DFT results

Compound & Space group & Case & Functional & Remark & Result \\
\hline
Nb2Ru3In & P4/mmm & - & DFT-HSE06 & - & calculated band gap 0.00 eV \\
AuAgK$_{2}$Te$_{2}$ & No. 187 & - & BEEF-vdW & doubtful: it includes the strain energy of another functional's geometry & formation energy -0.67 eV/atom \\
Al$_{2}$InP$_{3}$ & No. 9 & (010) surface, 11.9 Å film & DFT-HSE06 & - & calculated smallest direct gap 2.401 eV \\
La6AlSb2 & P-62m & (10-10) surface, 14.7 Å film & DFT-PBEsol & - & surface energy 0.91 J/m2 \\
Ca2LaNi & P4mm & - & DFT-PBEsol & - & density of states within about 0.2 eV of the Fermi level 0.966 states/eV per atom; mean Fermi velocity 2.436 10⁵ m/s \\
GaIn$_{5}$P$_{4}$Sb$_{2}$ & No. 6 & substitutional Al impurity at the In site (AlIn) (site 1 of 5), 1 in 10 & DFT-PBEsol & - & substitution energy -0.48 eV \\
Ge$_{7}$S$_{2}$Se$_{4}$Te & No. 160 & substitutional As impurity at the Te site (AsTe), 1 in 4 & DFT-PBEsol & doubtful: it relaxed to a cell whose proportions differ from the given one's by over 8% & calculated gap between filled and empty levels 0.000 eV \\
Al3As2Sb & Pm & neutral Sb-on-As antisite (site 3 of 4), 48-atom cell & mTASK & - & calculated widest gap near the Fermi level 2.060 eV; calculated gap between filled and empty levels 2.060 eV \\
SrGeV$_{2}$O$_{8}$ & No. 12 & - & DFT-HSE06 & - & lattice constant a 8.506 Å; lattice constant b 5.505 Å; lattice constant c 7.164 Å; density 3.865 g/cm³; mean distance to the nearest neighbour 1.778 Å; β of the conventional cell 91.89 ° \\
Rh$_{4}$ZrLa$_{2}$Sb$_{3}$ & No. 115 & neutral La-site vacancy (VLa), 30-atom cell & DFT-PBEsol & - & density of states within about 0.4 eV of the Fermi level 0.712 states/eV per atom \\
CuAgCo$_{2}$ & No. 139 & - & DFT-PBEsol & - & lattice constant a 3.557 Å; lattice constant c 7.778 Å \\
AgIr$_{3}$Sc$_{4}$ & No. 123 & neutral Ag-site vacancy (VAg), 32-atom cell & OFR2 & doubtful & density of states within about 0.4 eV of the Fermi level 0.476 states/eV per atom \\
In$_{6}$Se$_{3}$S$_{5}$ & No. 160 & substitutional N impurity at the S site (NS) (site 1 of 3), 1 in 10 & DFT-PBEsol & - & density of states within about 0.4 eV of the Fermi level 0.187 states/eV per atom \\
MoTe$_{2}$ & - & 2D slab & HSE06+SOC & - & calculated widest gap near the Fermi level 1.312 eV; calculated gap between filled and empty levels 1.312 eV \\
AuSn4Sb5 & Fmmm & - & HSE03 & - & calculated band gap 0.00 eV \\
Ga$_{2}$Au$_{2}$Sb & No. 194 & - & DFT-r2SCAN & - & lattice constant a 4.322 Å; lattice constant c 12.97 Å \\
PbMgBa & No. 129 & - & DFT-r2SCAN & - & elastic constant C33 46.80 GPa; elastic constant C44 17.94 GPa; Poisson's ratio (Hill average) 0.222; longitudinal speed of sound in a polycrystal 3.132 km/s; transverse speed of sound in a polycrystal 1.873 km/s; elastic Debye temperature 190.2 K \\
Y5Pd4Ga & P4/mmm & (110) surface, 9.8 Å film & r²SCAN+SOC & - & density of states within about 0.2 eV of the Fermi level 0.570 states/eV per atom \\
Sc$_{6}$AsS$_{5}$ & No. 12 & substitutional Ti impurity at the Sc site (TiSc) (site 2 of 2), 16.7% Ti & r²SCAN+D3(BJ) & - & density of states within about 0.4 eV of the Fermi level 0.447 states/eV per atom \\
Ga$_{3}$Ir$_{3}$TiHf$_{2}$Ca$_{3}$ & No. 44 & - & DFT-PBEsol & - & volume 17.0 Å³/atom \\
Cu$_{5}$Ni & No. 164 & (10$\bar{1}$0) surface, 8.7 Å film & DFT-PBEsol & - & work function 4.71 eV \\
ScAsTe & P4/nmm & neutral Te vacancy, 24-atom cell & r²SCAN+SOC & doubtful & density of states within about 0.4 eV of the Fermi level 0.233 states/eV per atom \\
TaTi$_{2}$P & No. 63 & - & MACE-MPA-0 (machine-learned potential) & - & formation energy -0.78 eV/atom \\
CdCa$_{3}$O$_{2}$S$_{2}$ & No. 25 & - & DFT-HSE06 & - & mean distance from Cd to its nearest neighbour 2.244 Å \\
Pd$_{3}$Ca$_{2}$Si & No. 166 & substitutional As impurity at the Si site (AsSi), 1 in 4 & DFT (LDA) & doubtful: it includes the strain energy of another functional's geometry & substitution energy 0.06 eV \\
Sc$_{5}$YS$_{6}$ & No. 12 & (010) surface, 11.0 Å film & HISS+SOC & - & calculated band gap 0.00 eV \\
Mo$_{2}$TiZrSi$_{4}$ & No. 25 & substitutional Hf impurity at the Zr site (HfZr), 1 in 4 & DFT-HSE06 & doubtful: it includes the strain energy of another functional's geometry & substitution energy 0.00 eV \\
SnGa$_{2}$La$_{2}$ & No. 127 & neutral antisite La on the Ga sublattice (LaGa), 30-atom cell, from the pure elements & PET-OMat-S (machine-learned potential) & - & formation energy 2.08 eV \\
Ga$_{3}$Ag$_{8}$Ba$_{3}$ & No. 2 & neutral Ba-site vacancy (VBa) (18-fold site), 28-atom cell & DFT-PBEsol & - & density of states within about 0.4 eV of the Fermi level 0.454 states/eV per atom \\
PdNb2Se6 & C2/m & - & DFT-HSE06 & - & calculated band gap 0.00 eV \\
TiMg$_{7}$H$_{16}$ & No. 225 & neutral antisite Ti on the Mg sublattice (TiMg) (site 2 of 2), 24-atom cell & DFT-r2SCAN & doubtful & spin polarisation near the Fermi level -26.73 % \\
Sc$_{2}$AsS & No. 166 & (11$\bar{2}$0) surface, 7.5 Å film & DFT-r2SCAN & - & density of states within about 0.2 eV of the Fermi level 0.560 states/eV per atom \\